Simulation summary

Q: What does r2SCAN meta-GGA give for a metal with a share of the trapped electrons at interstitial H (charge -1; with two electrons trapped on metals) in InGaZnO4 (amorphous, quench rate = 270 K/ps) (remark: such values missed their lab check; a learned potential made the glass; some sites include a lasting rearrangement of the glass; most sites are probably less stable than at charge +1)?
A: The mean absolute ⁷¹Ga NQCC (C_Q) across 8 sites where that atom is Ga is 18.7 MHz, the magnitude of the weakest ⁷¹Ga NMR quadrupolar coupling C_Q among 8 such Ga sites is 8.5 MHz, the largest absolute ⁷¹Ga NQCC (C_Q) across 8 sites where that atom is Ga is 36.7 MHz and the 1σ spread of the ⁷¹Ga NQCC (C_Q, absolute value) across 8 Ga-occupied sites is 10.4 MHz.